Calculated properties

compound & space group & functional & remark & bulk modulus [GPa] \\
\hline
Ti$_{5}$ZnSi$_{2}$ & I4/mmm, no. 139 & PET-OMAD-S (machine-learned potential) & - & 117 \\
Fe$_{2}$Co$_{2}$Si & R$\bar{3}$m, no. 166 & DFT-LDA & - & 247 \\
Mg2GaAl3O8 & R3m & SevenNet-l3i5 (machine-learned potential) & - & 178 \\
PbHg$_{3}$Te$_{4}$ & P$\bar{4}$3m, no. 215 & BEEF-vdW & - & 26 \\
Th$_{4}$N$_{2}$Sb$_{2}$SO & C222, no. 21 & MACE-MPA-0 (machine-learned potential) & - & 81 \\
MnPt$_{3}$O$_{6}$ & Cmmm, no. 65 & DFT (PBEsol) & not the ground state & 216 \\
Mn$_{5}$B$_{2}$ & C2/c, no. 15 & PET-OMat-S (machine-learned potential) & - & 198 \\
In$_{2}$Al$_{7}$ & P$\bar{3}$1m, no. 162 & SevenNet-0 (machine-learned potential) & - & 53 \\
Lu$_{3}$Ru$_{2}$Al & P4/mmm, no. 123 & PET-OMAD-S (machine-learned potential) & - & 102 \\
Li$_{2}$LaSi$_{2}$ & P4/mmm, no. 123 & PET-OMAD-S (machine-learned potential) & - & 43 \\
CsY5S8 & C2/m & MACE-MPA-0 (machine-learned potential) & - & 35 \\
Nb$_{2}$NiAl$_{3}$ & R$\bar{3}$m, no. 166 & DFT-LDA & - & 179 \\
Na$_{2}$PdNiH$_{6}$ & P$\bar{3}$m1, no. 164 & DFT (PBEsol) & - & 38 \\
ZnRhTe & F$\bar{4}$3m, no. 216 & SOGGA & - & 128 \\
Ag$_{2}$CdGeS$_{3}$Se & Cm, no. 8 & DFT (r2SCAN) & - & 57 \\
BaPbTa$_{2}$O$_{6}$ & P4/mmm, no. 123 & MACE-MPA-0 (machine-learned potential) & - & 171 \\
TiMo$_{3}$W$_{2}$PtCu & Pm, no. 6 & PET-OMat-S (machine-learned potential) & - & 222 \\
TiIrCu$_{4}$ & F$\bar{4}$3m, no. 216 & DFT (PBEsol) & - & 206 \\
Cd$_{4}$ZnSeTe$_{4}$ & R3m, no. 160 & SevenNet-l3i5 (machine-learned potential) & - & 37 \\
Mg$_{2}$TaPt$_{4}$Si$_{3}$ & P$\bar{4}$m2, no. 115 & DFT (r2SCAN) & - & 165 \\
WFe$_{2}$Ni$_{5}$ & I4/mmm, no. 139 & PET-OMat-S (machine-learned potential) & - & 197 \\
Zn6S2SeTe3 & P3m1 & PET-OMat-S (machine-learned potential) & - & 50 \\
NaLiGe$_{2}$Cl$_{6}$ & R3, no. 146 & DFT (r2SCAN) & - & 9 \\
Ti4PbN2 & Cmcm & PET-OMAD-S (machine-learned potential) & - & 169 \\